compound; system; theory; remark; result
In-Ga-Zn oxide (amorphous, 1:4:1 metal atomic ratio); "O atom (neighbours Ga at 1.86 Å (which has 4 O), In at 2.07 Å (5 O), In at 2.08 Å (6 O); 2.48 Å from the defect) at interstitial H (charge -1; as H on metal; nearest metals In at 1.7 Å, Ga at 2.6 Å, In at 2.7 Å, Ga at 2.8 Å and Zn at 2.8 Å)"; LAK on r2SCAN geometries; "such values missed their lab check; a learned potential made the glass; usually not the lowest form at this charge"; "¹⁷O NMR quadrupolar coupling parameter C_Q 5.45 MHz; quadrupolar asymmetry parameter ηQ 0.47"
non-crystalline Ga-Zn oxide of metal composition Ga:Zn = 5:1; "O atom (bonded to 3 Ga; 2.40 Å from the defect) at interstitial H (charge -1; as H on metal; nearest metals Ga at 1.6 Å, Ga at 2.1 Å, Ga at 2.5 Å, Ga at 3.0 Å and Ga at 3.7 Å)"; LAK on r2SCAN geometries; "such values missed their lab check; a learned potential made the glass; usually not the lowest form at this charge; includes a lasting rearrangement of the glass"; ¹⁷O NMR quadrupolar coupling parameter C_Q 4.70 MHz
In-Ga-Zn oxide (amorphous, 3:2:1 metal atomic ratio); O atom (bonded to 2 In, 1 Ga and 1 Zn at 2.07 to 2.16 Å), sample 3, generated by quenching, no defect introduced; LAK on r2SCAN geometries; "such values missed their lab check; a learned potential made the glass"; ¹⁷O NMR quadrupolar coupling parameter C_Q 2.48 MHz
non-crystalline In-Zn oxide of metal composition In:Zn = 5:1; O atom (bonded to 4 In at 2.08 to 2.59 Å), sample 5, generated by quenching, no defect introduced; r2SCAN with semicore states; "such values missed their lab check; a learned potential made the glass"; ¹⁷O NMR quadrupolar coupling parameter C_Q 1.85 MHz
In-Ga-Zn oxide (amorphous, 1:3:6 metal atomic ratio); "O atom (bonded to 1 Ga and 2 Zn; 3.33 Å from the defect) at an O vacancy (charge 0; the missing O was bonded to 1 Ga and 3 Zn; nearest metals Ga at 1.6 Å, Zn at 1.7 Å, Zn at 1.8 Å, Zn at 2.7 Å and Zn at 3.0 Å)"; HSE06 on r2SCAN geometries; "such values missed their lab check; a learned potential made the glass"; ¹⁷O NMR quadrupolar coupling parameter C_Q 5.39 MHz
amorphous Ga-Zn oxide (Ga:Zn = 2:1); "O atom (bonded to 2 Ga and 2 Zn; 2.47 Å from the defect) (the higher in coupling of 2 such) at an O vacancy with one H 2.5 Å away (charge -1; as H on metal; the missing O was bonded to 2 Ga and 2 Zn; the metals nearest to the vacant site are Zn at 1.6 Å, Ga at 2.1 Å, Ga at 2.2 Å, Zn at 2.4 Å and Ga at 3.6 Å)"; DFT (r2SCAN); "such values missed their lab check; a learned potential made the glass; metals trap two of the electrons"; "¹⁷O NMR quadrupolar coupling parameter C_Q -2.63 MHz; quadrupolar asymmetry parameter ηQ 0.22"
amorphous In-Ga-Zn oxide (In:Ga:Zn = 1:2:1); O atom (bonded to 2 In, 1 Ga and 1 Zn at 2.07 to 2.20 Å), defect-free, quenched sample 8; r2SCAN with semicore states; "such values missed their lab check; a learned potential made the glass"; ¹⁷O NMR quadrupolar coupling parameter C_Q 2.28 MHz
In-Ga-Zn oxide (amorphous, 1:3:2 metal atomic ratio); O atom (bonded to 1 In and 2 Ga at 1.84 to 2.15 Å), sample 6, generated by quenching, no defect introduced; LAK on r2SCAN geometries; "such values missed their lab check; a learned potential made the glass"; ¹⁷O NMR quadrupolar coupling parameter C_Q 5.08 MHz